{"formula": "Sn3Ge5Se5Te3", "sg": "Pm, no. 6", "case": "V_Ge^{0} defect (site 2 of 5), 32-atom host supercell, chemical potentials taken from the elemental phases", "xc": "DFT (LDA)", "remark": "doubtful: it includes the strain energy of another functional's geometry", "ΔEf [eV]": 0.8}
{"formula": "tantalum iridium silicide (TaIrSi)", "sg": "P2_1/m, no. 11", "case": "Bi_Si defect (next to 5 Ir and 4 Ta), 1 in every 12 substituted", "xc": "DFT (LDA)", "average DOS within approximately ±0.4 eV of the Fermi level [states/eV per atom]": 0.414}
{"formula": "BeCu2SiS4", "sg": "I-42m, no. 121", "case": "Co_Cu defect, 1 in every 10 substituted", "xc": "r²SCAN+rVV10", "total spin magnetic moment of the cell [Bohr magnetons]": 2, "highest spin moment of any atom [Bohr magnetons]": 1.727}
{"formula": "aluminum hafnium zirconium carbide (Al4HfZr2C6)", "sg": "R3m, no. 160", "case": "In_Al defect (site 2 of 4), 1 in every 16 substituted", "xc": "mBEEF", "average DOS within approximately ±0.4 eV of the Fermi level [states/eV per atom]": 0.131}
{"formula": "YHOSe", "sg": "P2_1/m, no. 11", "case": "(100) slab, 5.1 Å slab", "xc": "HISS", "E_vac − E_CBM [eV]": 2.3}
{"formula": "intermetallic Ce2Ru2Al", "sg": "Cmce, no. 64", "case": "(110) slab, 10.1 Å slab", "xc": "SG4", "theoretical Eg [eV]": 0.0}
{"formula": "MoWCoNi2Si4", "sg": "Cm, no. 8", "xc": "DFT-r2SCAN", "vt (polycrystal) [km/s]": 3.149, "Debye temperature from elastic constants [K]": 437.3}
{"formula": "Ti2Ta2Ge3Si5", "sg": "C2, no. 5", "xc": "DFT-r2SCAN", "unit-cell parameter a [Å]": 8.687, "cell parameter along the b axis [Å]": 8.432, "lattice parameter c [Å]": 4.858}
{"formula": "barium gold oxide (BaAuO2)", "sg": "C2/m, no. 12", "xc": "MS1", "theoretical min. direct gap [eV]": 1.860}
{"formula": "Nb2WMoSe8", "sg": "P-6m2", "case": "Ta substituting for Nb, 1 in 6", "xc": "r²SCAN+D3(BJ)", "unit-cell parameter a [Å]": 3.376, "lattice parameter c [Å]": 25.86, "avg. dopant–NN distance (6 neighbors) [Å]": 2.573, "per-atom volume change ΔV/V0 [%]": 0.033}
{"formula": "tantalum niobium nitride (TaNb2N3)", "sg": "Imm2, no. 44", "case": "V_Ta^{0} defect, 24-atom supercell", "xc": "HISS", "average DOS within approximately ±0.4 eV of the Fermi level [states/eV per atom]": 0.177}
{"formula": "intermetallic Sr3Al11", "sg": "Immm, no. 71", "case": "V_Al^{0} defect (6-fold site), in the aluminum-rich limit, using a cell of 42 atoms", "xc": "BEEF-vdW", "remark": "doubtful: it includes the strain energy of another functional's geometry", "ΔEf [eV]": 0.9}